Computed values

PBEsol gives CrNiBa2O6 (space group P4/mmm) a DOS near EF (about ±0.2 eV) of 0.644 states/eV per atom, a spin polarization near the Fermi level of -54.60 % and a largest atomic spin magnetic moment of 0.690 μB.